Computed values

| Compound | Space group | Theory | Remark | Enthalpy of mixing ΔH_mix from the I41/a end members CaWO₄ and ZnWO₄ [meV/atom] |
|---|---|---|---|---|
| tetragonal CaZnW₂O₈ | I4̄, tetragonal | r2SCAN meta-GGA | doubtful: the cell and its end members may not have kept one structure | 33.45 |